{"compound": "P6₃mc CdS (101̄0)/Fm3̄m CaS (100) interface", "method": "r2SCAN+rVV10", "work of separation W_sep [J/m2]": 0.518, "minimum interfacial distance [Å]": 2.68, "interface dipole [eV]": 1.76}
{"compound": "P2₁/m V₂O₅ (001)/P4₂/nmc HfO₂ (101) interface", "method": "r2SCAN+rVV10", "work of separation W_sep [J/m2]": 0.558, "minimum interfacial distance [Å]": 2.26, "interface dipole [eV]": -0.0201}
{"compound": "P4₂/nmc HfO₂ (101)/Cmce LaOS (110) interface", "method": "r2SCAN+rVV10", "work of separation W_sep [J/m2]": 0.849, "minimum interfacial distance [Å]": 2.44, "interface dipole [eV]": 0.611}
{"compound": "Fm-3m SnF3(111) on 4H SiC(0001)A", "method": "r2SCAN+rVV10", "work of separation W_sep [J/m2]": 3.57, "minimum interfacial distance [Å]": 1.59, "interface dipole [eV]": 2.92}
{"compound": "P6₃/mmc C (0001)/Fm3̄m K₂Te (111) interface", "method": "r2SCAN+rVV10", "remark": "this method failed a lab check: work of separation", "work of separation W_sep [J/m2]": 0.229}
{"compound": "F-43m ZnSe(100) on Fd-3m MgIn2S4(100)", "method": "r2SCAN+rVV10", "work of separation W_sep [J/m2]": 1.64, "minimum interfacial distance [Å]": 2.31, "interface dipole [eV]": 0.440}
{"compound": "R3̄c AlF₃ (0001)/Fm3̄m CdF₂ (111) interface, fit 2", "method": "r2SCAN+rVV10", "work of separation W_sep [J/m2]": 1.25, "minimum interfacial distance [Å]": 1.73, "interface dipole [eV]": 3.28}
{"compound": "Fm3̄m NaCl (110)/I4/mmm Dy₂O₂Te (103) interface", "method": "r2SCAN+rVV10", "work of separation W_sep [J/m2]": 0.666, "minimum interfacial distance [Å]": 2.28, "interface dipole [eV]": -1.30}
{"compound": "P4/nmm LaOF (100)/C2/m Ga₂O₃ (100) interface", "method": "r2SCAN+rVV10", "work of separation W_sep [J/m2]": 1.03, "minimum interfacial distance [Å]": 1.91, "interface dipole [eV]": -1.77}
{"compound": "Fm3̄m Xe (100)/F4̄3m Li₂AgSb (100) interface", "method": "r2SCAN+rVV10", "work of separation W_sep [J/m2]": 0.167, "minimum interfacial distance [Å]": 3.06, "interface dipole [eV]": -0.498}
{"compound": "Fm-3m InTe(100) on P63mc AlN(0001)A, fit 2", "method": "r2SCAN+rVV10", "remark": "this method failed a lab check: work of separation", "work of separation W_sep [J/m2]": 2.10}
{"compound": "Fm-3m HfN(100) on P4/mmm TiAlN2(001) [rock salt (100)]", "method": "r2SCAN+rVV10", "work of separation W_sep [J/m2]": 1.61, "minimum interfacial distance [Å]": 2.18, "Φ(HfN) − Φ(TiAlN₂) [eV]": 0.570}